We ran r²SCAN+rVV10 on ZnGaAlTe4 [I-4] (at 300 K) and found that its Λ_median of heat-carrying phonons is 92 nm, its median velocity of the phonons responsible for heat conduction is 1.8 km s⁻¹ and its median lifetime of the phonons responsible for heat conduction is 47 ps.
We ran DFT-r2SCAN on Ba3Te2O9 [P6_3/mmc, no. 194] (at T = 600 K) and found that its Λ_median of heat-carrying phonons is 4.2 nm, its median velocity of the phonons responsible for heat conduction is 2.2 km s⁻¹ and its median lifetime of the phonons responsible for heat conduction is 2.2 ps.
We ran r²SCAN+rVV10 on BaCaMgBi2 [Cmc2_1, no. 36] (at T = 300 K) and found that its Λ_median of heat-carrying phonons is 29 nm, its median velocity of the phonons responsible for heat conduction is 1.6 km s⁻¹ and its median lifetime of the phonons responsible for heat conduction is 19 ps.
When Ti2Ni2GeSb [I-42d, no. 122] (at T = 600 K) is calculated with DFT-r2SCAN, the Λ_median of heat-carrying phonons is 26 nm, the median velocity of the phonons responsible for heat conduction is 3.1 km s⁻¹ and the median lifetime of the phonons responsible for heat conduction is 6.6 ps.
When FeAl3 [P4_2/mnm, no. 136] (at T = 600 K) is calculated with DFT-r2SCAN, the Λ_median of heat-carrying phonons is 21 nm, the median velocity of the phonons responsible for heat conduction is 4.4 km s⁻¹ and the median lifetime of the phonons responsible for heat conduction is 4.1 ps.
When 8H-ZnS (at T = 600 K) is calculated with DFT-r2SCAN, the Λ_median of heat-carrying phonons is 130 nm, the median velocity of the phonons responsible for heat conduction is 2.7 km s⁻¹ and the median lifetime of the phonons responsible for heat conduction is 46 ps.
We ran DFT-r2SCAN on RuIn3 [P42/mnm] (at 600 K) and found that its Λ_median of heat-carrying phonons is 22 nm, its median velocity of the phonons responsible for heat conduction is 2.1 km s⁻¹ and its median lifetime of the phonons responsible for heat conduction is 11 ps.
We ran DFT-r2SCAN on Ca2Nb2O7 [P2_1, no. 4] (at T = 300 K) and found that its Λ_median of heat-carrying phonons is 21 nm, its median velocity of the phonons responsible for heat conduction is 3.3 km s⁻¹ and its median lifetime of the phonons responsible for heat conduction is 5.3 ps.